DFT results

[PBEsol on r2SCAN+rVV10 geometries] substrate-free ZrO2 film with a thickness of 6 cation layers, cut parallel to the (010) plane of the polar Pca21 crystal, polar along c, both faces bare (remark: not checked against measurements; it may have no barrier to the lower form; only metastable): specific surface energy (mean of both faces) = 1.71 J m-2, energy measured from that of the bulk P21/c monoclinic structure = 529.0 meV per cation, magnitude of the vacuum-level step across the film = 0.00 eV